First-principles data

| Formula | Symmetry | Case | Functional | Remark | Result |
|---|---|---|---|---|---|
| the gas-phase dissociation SiHBrI⁻ → SiHI⁻ + Br | - | - | ωB97M-V//ωB97X-D3(BJ) | not checked against measurements | E_diss at 0 K 3.84 eV |
| amorphous InGaZnO_x (In/Ga/Zn molar ratio 4/1/1) | - | In atom (neighbours O at 2.13, 2.13, 2.14 and 2.14 Å; H at 1.83 Å; nearest metal Zn at 3.16 Å; 1.83 Å from the defect) at interstitial H (charge -1; as H on metal; nearest metals In at 1.8 Å, Zn at 2.1 Å, In at 2.6 Å, Zn at 2.8 Å and In at 3.0 Å) | r2SCAN ΔSCF | not checked against measurements; a learned potential made the glass; usually not the lowest form at this charge; without the cell's charged background, about 0.2 eV higher per unit of positive charge | XPS chemical shift ΔEb of the In 3d level relative to its mean in the defect-free film -0.06 eV |
| zinc-blende InAs | F-43m | Zr on In's site, charge +1 | DFT (PBEsol) | - | d_Zr–As (4 nearest As) 2.61 angstrom |
| gaseous Ir(C2H4)⁻ | - | singlet, anion of: (ethylene)iridium | B2GP-PLYP-D3(BJ)//ωB97X-D3(BJ) | a ground state's spin is unsure | ΔE_elec(triplet − singlet) 0.06 eV |
| gaseous pyrazine | - | - | binary-encounter-Bethe (BEB) theory on Hartree-Fock orbitals with an ωB97M-V threshold | not checked against measurements | electron-impact ionization rate constant (Maxwellian EEDF, Te = 2 eV) 2.2e-16 m³/s; electron-impact ionization rate constant (Maxwellian EEDF, Te = 3 eV) 1.8e-15 m³/s; electron-impact ionization rate constant (Maxwellian EEDF, Te = 5 eV) 1.2e-14 m³/s; electron-impact ionization rate constant (Maxwellian EEDF, Te = 10 eV) 6.8e-14 m³/s |
| amorphous In-Ga-Zn oxide (In:Ga:Zn = 1:1:2) | - | O atom (bonded to 2 In and 2 Zn at 2.04 to 2.17 Å), defect-free, quenched sample 1 | r2SCAN with semicore states | such values missed their lab check; a learned potential made the glass | ¹⁷O quadrupolar coupling constant C_Q -4.00 MHz |
| clean (110) surface of molybdenum | - | Mo(CO)6 adsorbed on a full inhibitor layer of 1-hexyne (bound by BuCCH → C6H9* + ½ H2; 5.9 per nm²), less one molecule per cell,, 1.54 nm² supercell | r2SCAN+rVV10 | - | minimum interatomic distance between O of the adsorbed molecule and H of the inhibitor layer 2.41 angstrom; elevation of the precursor's Mo above the highest non-hydrogen atom of the undisturbed layer 2.1 angstrom; q_Bader of the adsorbed molecule -0.03 e |
| the gas-phase dissociative electron attachment e⁻ + TeMe(SH) → Te(SH) + CH3⁻ | - | - | r2SCAN-D4//ωB97X-D3(BJ) | not checked against measurements | thermochemical threshold at 0 K 2.08 eV |
| orthorhombic HZO | Cmmm | Ge on the Hf site, chemical potentials referenced to the elemental phases | r2SCAN with HSE06 band edges | not checked against measurements | defect formation energy E^f for a mid-gap Fermi level 6.73 eV; stable charge state q at midgap EF 0.00 e |
| gas-phase dissociative ionization e⁻ + AlCl2(NEtMe) → AlCl2⁺ + NEtMe + 2 e⁻ | - | - | PBE0-D3(BJ)//ωB97X-D3(BJ) | not checked against measurements | thermochemical threshold at 0 K 11.69 eV |
| cubic copper | Fm-3m | Re substituting for Cu at the unstable stacking fault for 1/2[1-10] slip on (110) | r2SCAN meta-GGA | - | Bader charge of Re at the site nearest the fault plane 0.05 e; dNN(Re), site closest to fault plane 2.401 angstrom; QTAIM charge of Re at a site remote from the fault 0.01 e; Re nearest-neighbour distance far from the fault plane 2.553 angstrom; V_rel (far from the fault) 4.3 Å3 |
| amorphous In-Ga-Zn oxide (In:Ga:Zn = 3:2:1) | - | O atom (bonded to 1 In and 2 Ga; 3.34 Å from the defect) at an O vacancy holding one H (charge -1; as H on metal; the missing O was bonded to 2 In and 2 Ga; nearest metals Ga at 2.0 Å, In at 2.1 Å, In at 2.2 Å, Ga at 2.2 Å and In at 3.5 Å) | HSE06 on r2SCAN geometries | such values missed their lab check; a learned potential made the glass; metals trap two of the electrons, and in HSE06 such forms are almost never as stable as charge +1 | ¹⁷O quadrupolar coupling constant C_Q 3.50 MHz |
| short-circuited Rh(001)/BaTiO3(001)/Rh(001) capacitor with a tetragonal P4mm film | - | 16 cation planes thick, ending in TiO2 below and BaO above, fcc Rh strained to fit the film, abrupt single-domain model, polarized toward the top interface, reached by spontaneous reversal from the opposite polarity, planes counted from the interface that the polarization points away from | r2SCAN+rVV10 | not checked against measurements | local cation–anion polar displacement normal to the interface at cation plane 13 0.15 angstrom; local cation–anion polar displacement normal to the interface at cation plane 14 0.15 angstrom; local cation–anion polar displacement normal to the interface at cation plane 15 0.14 angstrom; local cation–anion polar displacement normal to the interface at cation plane 16 0.16 angstrom |
| SiO2(101) (α-cristobalite, single SiOH: 4.9 nm⁻²) | - | N atom (in C6H16MoN3; bonded to C and Mo) of the adsorbed product of the step O-Mo(NtBu)2(NMe2)* → O-Mo(NtBu)(NMe2)(NH)* + Me2C=CH2 (earlier: Mo(NtBu)2(NMe2)2 binds at O-H and loses NMe2 as HNMe2), adsorbed at an areal density of 0.61/nm² | HSE06 ΔSCF on r2SCAN+rVV10 geometries | not checked against measurements; the product may have lower forms | core-level N 1s binding-energy shift (relative to N bonded to C and Mo in gaseous Mo(NtBu)2(NMe2)2) 1.15 eV |
| tin ad-atom on a single freestanding sheet of 2H-phase MoS2 | - | - | HSE06 hybrid DFT | such sites, shapes and spins missed their lab check | spin magnetic moment per supercell, charge state +2 0.0 μB; nearest-neighbour Sn–S distance in charge state +2 2.64 angstrom; Δz of Sn above the outermost atomic plane (q = +2) 1.85 angstrom; Bader charge on Sn (q = +2) 1.25 e; spin magnetic moment per supercell, charge state +1 1 μB; nearest-neighbour Sn–S distance in charge state +1 2.69 angstrom |
| amorphous InGaZnO_x (In/Ga/Zn molar ratio 4/2/3) | - | H atom (neighbours In at 1.86 Å (which has 4 O), In at 2.05 Å (5 O); nearest O at 2.52 and 2.87 Å) at an O vacancy holding one H (charge +1; as H on metal; the missing O was bonded to 3 In; nearest metals In at 2.0 Å, In at 2.2 Å, In at 2.2 Å, Ga at 3.0 Å and Zn at 3.1 Å) | HSE06 on r2SCAN geometries | such values missed their lab check, which had only other elements; a learned potential made the glass | quadrupolar coupling C_Q(²H) 0.051 MHz; η (EFG) 0.40 |
| SiO2 on Si0.75Ge0.25(001) with the in-plane lattice parameter of the Si0.75Ge0.25 fixed to that of Si | - | Si dangling bond (backed by two Si and one Ge, a centre of the Pb family) near the interface, 0.9 Å into the Si0.75Ge0.25 from interface 1, total charge +1, reaction: Si-H + H in a bond of the channel → bare Si + H2 | r2SCAN meta-GGA | one path at one site in one model; a lower spin state wasn't relaxed; the same calculation in HSE06 missed its lab check | reverse activation energy 0.78 eV |
| amorphous InGaZnO_x (In/Ga/Zn molar ratio 5/1/3) | - | In atom (bonded to 5 O; 2.95 Å from the defect) at an O vacancy (charge 0; the missing O was bonded to 3 In; nearest metals In at 2.0 Å, Zn at 2.2 Å, In at 2.4 Å, In at 2.5 Å and In at 2.9 Å) | r2SCAN meta-GGA | not checked against measurements; a learned potential made the glass; the structure isn't a minimum in HSE06; it may ionize in a larger cell; with the core hole its sign may differ | In 1s BE shift (initial state only) vs. mean In BE of the defect-free film -0.05 eV; initial-state ΔBE(In 1s) vs. the same atom without the defect 0.04 eV |
| clean (110) surface of tungsten | - | reaction HfCp(NMe2)3 → Hf(C5H5)(NMe2)2* + NMe2* (HfCp(NMe2)3 = (cyclopentadienyl)tris(dimethylamido)hafnium) at a full inhibitor layer of trimethoxy(phenyl)silane (bound by SiPh(OMe)3 → SiC9H13O3* + ½ H2; 1.3 per nm²), 1.48 nm² supercell | optB88-vdW//r2SCAN+rVV10 | not checked against measurements; from a constrained structure, not a true saddle | ETS − E(separated reactants) 2.32 eV; activation energy Ea referenced to the adsorbed state 3.73 eV; ETS(inhibited) − ETS(uninhibited), each at its best site 4.55 eV |
| the gas-phase dissociation Ge(CH2SiMe3)Cl3 → GeCl3 + CH2SiMe3 | - | - | B2GP-PLYP-D3(BJ)//ωB97X-D3(BJ) | not checked against measurements | bond dissociation energy at 0 K 3.47 eV |
| ZrPtGa | P-62m | r2SCAN structure | r2SCAN + spin-orbit coupling + Boltzmann transport with a constant relaxation time | the same calculation in r2SCAN missed its lab check on Hall coefficients for a constant mean free path; so anisotropic that a polycrystal's value can lie far from the mean; numerically unsure, as it hardly conducts in one direction | low-field Hall coefficient R0 for H ∥ a at T = 295 K 3.11 ×10⁻¹⁰ m³/C; ordinary weak-field Hall coefficient at 295 K with the field along the c axis (negative for electron-like carriers) -14.6 ×10⁻¹⁰ m³/C; orientation-averaged normal Hall coefficient at 295 K (low field, negative for n-type conduction) -2.78 ×10⁻¹⁰ m³/C |
| MeOH adsorbed on Ru(0001), with a quarter layer of O in hcp hollows (2×2) | - | coverage 0.99 × 10¹⁴ cm⁻², molecular state | vdW-DF2 | - | shortest interfacial O-Ru bond, adsorbate O to substrate Ru 2.34 angstrom |
| gaseous GeCl2(NMe2)2⁻ | - | doublet, anion of: dichlorobis(dimethylamino)germane | ωB97X-D3(BJ) | - | center-to-ligand Ge-Cl separation 2.427 angstrom; center-to-ligand Ge-N separation 1.864 angstrom; Cl-Ge-Cl bond angle 153 °; min ∠Cl-Ge-N 96 °; maximum Cl–Ge–N valence angle 101 °; N-Ge-N bond angle 101 ° |
| gaseous Hf(CF3)(OMe)3 | - | name: trimethoxo(trifluoromethyl)hafnium | ωB97X-D3(BJ) | - | center-to-ligand Hf-C separation 2.321 angstrom; center-to-ligand Hf-O separation 1.913 angstrom; min ∠C-Hf-O 104 °; maximum C–Hf–O valence angle 105 °; O-Hf-O bond angle 114 ° |
| AlN(10-10) slab with each top Al terminated by a single NH2 and each top N by a single H | - | surface N atom (bonded to 3 H and Al; donating an H bond to Cl, donating an H bond to N; 0.1 Å above the adsorbate-free surface's top heavy atom) beside reacted HCl (split into Cl (with no bond to the surface) and H (on N)), adsorbed at an areal density of 1.08/nm² | r2SCAN ΔSCF on r2SCAN+rVV10 geometries | its lab check passed, but had no case like this; other products may be lower | N 1s binding energy (referenced to the vacuum level of the adsorbate-free surface, calibrated to one measured line) 404.02 eV; ΔEB(N 1s) relative to the substrate line 3.16 eV; N 1s initial-state shift vs. the substrate line 1.81 eV; final-state contribution to the N 1s core-level shift relative to the substrate peak 1.35 eV |
| O dangling bond with two Al back bonds close to the interface of amorphous Al2O3 on monolayer WSe2 | - | 1.5 angstroms inside the Al2O3 (amorphous) from interface 1 | TASK | one site in one model; shallow levels aren't counted; a metastable neutral radical may be missing | q (stable for all EF in the 1L-WSe2 gap) -1 e |
| α-GeTe | R3m | Hf on Ge's site | r2SCAN+rVV10 | - | nearest-neighbour Hf–Te distance, charge state +2 2.91 angstrom; off-center distance of the Hf dopant, charge state +2 0.42 angstrom |
| zinc-blende BP | F-43m | interstitial Si, charge +2, no free-carrier scattering, 1e20 defects/cm³ | PBEsol (partly with r2SCAN force constants) + T-matrix and Boltzmann transport | the same calculation in r2SCAN missed its lab check on dopants that give free carriers; from a small supercell, whose images affect the defect strongly; the force constants are rough | mean phonon-defect scattering rate at 1.5 THz (force-constant perturbation only) 0.080 ns⁻¹; mean phonon-defect scattering rate at 2 THz (force-constant perturbation only) 0.26 ns⁻¹; mean phonon-defect scattering rate at 3 THz (force-constant perturbation only) 1.5 ns⁻¹; mean phonon-defect scattering rate at 4 THz (force-constant perturbation only) 5.6 ns⁻¹; mean phonon-defect scattering rate at 6 THz (force-constant perturbation only) 63 ns⁻¹; mean phonon-defect scattering rate at 8 THz (force-constant perturbation only) 120 ns⁻¹ |
| Al_Hf–V_O pair at the 180° (100) DW in polar o-phase HfO2 (Pca2_1) | - | with the tetragonal pattern reversed and the polar layers in register, charge +1, defect at (0, 0, 0) and (-0.25, -0.25, 0.25) of the non-polar parent's cell, 3-fold O site, one defect per 51 Å² of wall, wall moving with oxygen crossing the cation plane | PBEsol on r2SCAN+rVV10 geometries | not checked against measurements | energy barrier for moving the defect-free domain wall over the same wall area 0.103 eV |
| monoclinic hafnium oxide | P21/c | Hg on the Hf site, spin magnetic moments of 1 and 0 μB in charge states +1 and 0, respectively | HSE06 hybrid DFT | such values missed their lab check | E_rel (q = +1, from the q = 0 geometry) 0.86 eV; mean number of phonons emitted (Huang–Rhys factor) on relaxing in charge state +1 from the charge 0 geometry 48; ħω_eff, charge state q = +1, along the +1/0 configuration coordinate 13 meV; E_rel (q = 0, from the q = +1 geometry) 1.25 eV; mean number of phonons emitted (Huang–Rhys factor) on relaxing in charge state 0 from the charge +1 geometry 70; ħω_eff, charge state q = 0, along the +1/0 configuration coordinate 15 meV |
| c-silicon | - | N–N complex (N_i–N_i), charge 0, C2h symmetry, local vibrational mode: the 7th highest of 8, mostly of atoms other than the defect's N and N | r2SCAN meta-GGA | - | ν_harm 548 cm-1; ω_harm (¹⁴N → ¹⁵N at both defect N sites) 547 cm-1 |
| gas-phase reaction Zn(iPr)2 + H2O → Zn(iPr)(OH) + C3H8 | - | - | CCSD(T)//PBE0-D3(BJ) | not checked against measurements; the barrier from the reactants' complex may be much higher | enthalpy of activation at 298 K (one step, relative to separated reactants) 73.8 kJ mol⁻¹ |